Calculated properties

| compound | space group | theory | bulk modulus B [GPa] |
|---|---|---|---|
| triclinic AgPd$_3$AuSn | P1, triclinic | PET-OMat-S (machine-learned potential) | 130 |
| cubic IrIn$_2$ | Fm-3m, cubic | PBEsol | 122 |
| tetragonal ZrSc$_7$Sb$_4$ | I-42m, tetragonal | PET-OMAD-S (machine-learned potential) | 76 |
| rhombohedral CdGa$_4$As$_4$Te | R3m, rhombohedral | PET-OMat-S+D3(BJ) (machine-learned potential) | 58 |